Computed values

compound; space group; theory; energy of formation [eV per atom]
monoclinic Bi2IrO5; C2/c; r2SCAN+rVV10; -1.1
monoclinic GeTaS4; P2/m; r2SCAN+rVV10; -0.8